{"formula": "HfWV2Si4", "sg": "Pm, #6", "xc": "LDA", "mean atomic volume [Å³/atom]": 14.0}
{"formula": "Ca2Ge", "sg": "Pnma", "case": "-1% biaxial strain in the (001) plane", "xc": "r2SCAN", "calculated lowest direct bandgap [eV]": 0.579}
{"formula": "Ga4Al2NAs5", "sg": "P3m1, #156", "xc": "MACE-MPA-0 (machine-learned potential)", "lowest optical-branch frequency at the BZ center (negative for an imaginary mode) [cm^-1]": 35.26}
{"formula": "Ge3Si5", "sg": "Cm, #8", "case": "+1.5% [100] uniaxial strain", "xc": "PET-OMat-S (machine-learned potential)", "remark": "without LO-TO splitting", "ω_max(Γ) [cm^-1]": 476}
{"formula": "BaPbZr2O6", "sg": "P4/mmm, #123", "case": "-1.5% [110] uniaxial strain", "xc": "LDA", "average Poisson strain [%]": 0.446}
{"formula": "Cd5S2SeTe2", "sg": "R3m, #160", "case": "-1.5% [0001] uniaxial strain", "xc": "Stillinger-Weber (force field)", "lowest optical-branch frequency at the BZ center (negative for an imaginary mode) [cm^-1]": 36.35}
{"formula": "TiSiO4 (titanium orthosilicate)", "sg": "Cmmm, #65", "xc": "r2SCAN", "formation energy per atom [eV per atom]": -3.08}
{"formula": "monoclinic AlNbO4", "sg": "C2/m", "case": "-0.5% uniaxial strain along [001]", "xc": "PBE", "remark": "doubtful", "hole effective mass (harmonic mean over directions) [m_e]": 2.916}